{"compound": "ZnCr2SnO6", "space_group": "R3", "system": "neutral Cr vacancy (site 2 of 2), 40-atom cell", "method": "HSE06", "calculated widest gap near the Fermi level [eV]": 2.214, "calculated gap between filled and empty levels [eV]": 2.214, "net spin moment of the cell [μB]": 18, "largest spin moment on one atom [μB]": 2.626}
{"compound": "tetragonal ZrTi3N4(100)", "space_group": "#139", "system": "6.5 Å slab", "method": "PBEsol", "surface energy [J/m²]": 1.43}
{"compound": "cubic CsRbCdNiF6", "space_group": "#216", "method": "mBJ", "remark": "not the ground state", "largest spin moment on one atom [μB]": 1.865}
{"compound": "orthorhombic HfFeIn5", "space_group": "#47", "system": "neutral Hf vacancy defect (VHf), supercell size: 28 atoms, reference: pure elements", "method": "HSE06", "remark": "doubtful: it includes the strain energy of another functional's geometry", "formation energy [eV]": -0.06}
{"compound": "CdHg3STe3", "space_group": "Amm2", "system": "Sb substituting for Te (next to 4 Hg), 16.7% Sb", "method": "LDA", "calculated gap between filled and empty levels [eV]": 0.000}
{"compound": "tetragonal LaAgOSe", "space_group": "#129", "system": "neutral interstitial He (He_i), supercell size: 32 atoms, reference: pure elements", "method": "PET-OMat-S (machine-learned potential)", "formation energy [eV]": 0.81}
{"compound": "tetragonal MgAg2Sn", "space_group": "#123", "system": "Pb substitutional on Sn (PbSn), 1 of 8 replaced", "method": "HSE06", "substitution energy [eV]": 0.25}
{"compound": "In4Al5Ga3P6As6", "space_group": "P1", "method": "PBEsol", "volume [Å³ per atom]": 23.1}
{"compound": "tetragonal HfAg3", "space_group": "#129", "system": "neutral interstitial H (H_i), supercell of 32 atoms", "method": "SG4", "density of states within about 0.4 eV of the Fermi level [states/eV per atom]": 0.357}
{"compound": "monoclinic NaSbSeS", "space_group": "#10", "method": "HSE06", "remark": "doubtful: the cell and its end members may not have kept one structure", "energy of mixing from NaSbSe2 and NaSbS2 in the R-3m structure [meV/atom]": 11.41}
{"compound": "hexagonal Ba3Sr2Sb3", "space_group": "#193", "system": "Ca substitutional on Sr (CaSr), 1 of 12 replaced", "method": "optB88-vdW", "density of states within about 0.4 eV of the Fermi level [states/eV per atom]": 0.384}
{"compound": "triclinic Ru5PtAg4Cu4", "space_group": "#2", "method": "HSE06", "formation energy [eV per atom]": 0.26}
{"compound": "TaNb2Mo3", "space_group": "Pmma", "system": "neutral Nb-on-Ta antisite, 24-atom cell", "method": "r2SCAN", "density of states within about 0.4 eV of the Fermi level [states/eV per atom]": 0.716}
{"compound": "cubic Ni2SiO4", "space_group": "#227", "method": "TM", "magnetic moment [μB per atom]": 0.00}
{"compound": "WMoGe2", "system": "(11-20) slab, thickness ≈ 10 Å", "method": "GAM", "density of states within about 0.2 eV of the Fermi level [states/eV per atom]": 0.561}
{"compound": "tetragonal Sn4GeSe5(100)", "space_group": "#79", "system": "13.9 Å slab", "method": "PBEsol", "mean distance to the nearest neighbour [Å]": 2.715, "distance between the film's outermost nuclei [Å]": 12.76, "shortest distance between two atoms [Å]": 2.499}
{"compound": "hexagonal Zr4AsN2S(11-20)", "space_group": "#187", "system": "6.8 Å slab", "method": "HSE06", "remark": "doubtful: it includes the strain energy of another functional's geometry", "surface energy [J/m²]": 1.76}
{"compound": "Ru3CoNi2", "space_group": "Cm", "system": "(010) surface, 3.9 Å film", "method": "PBEsol", "work function [eV]": 4.55}
{"compound": "tetragonal AuCu2Zn(100)", "space_group": "#119", "system": "9.4 Å slab", "method": "PBEsol", "surface energy [J/m²]": 1.49}
{"compound": "orthorhombic Hf3GaC", "space_group": "#63", "system": "neutral antisite Hf on the Ga sublattice (HfGa), supercell size: 30 atoms, reference: pure elements", "method": "HSE06", "remark": "doubtful: it includes the strain energy of another functional's geometry", "formation energy [eV]": 3.07}
{"compound": "tetragonal CaAgCuSi2(100)", "space_group": "#119", "system": "8.2 Å slab", "method": "r2SCAN", "work function [eV]": 3.95}
{"compound": "tetragonal CaRuCuSi2(100)", "space_group": "#119", "system": "8.0 Å slab", "method": "HSE06", "density of states within about 0.2 eV of the Fermi level [states/eV per atom]": 0.411}
{"compound": "Sc3Pt3CuGe2", "space_group": "P31m", "system": "Zr substituting for Sc, 1 in 9", "method": "HSE06", "density of states within about 0.4 eV of the Fermi level [states/eV per atom]": 0.392}
{"compound": "hexagonal BaPdP", "space_group": "#187", "method": "r2SCAN", "calculated band gap [eV]": 0.00}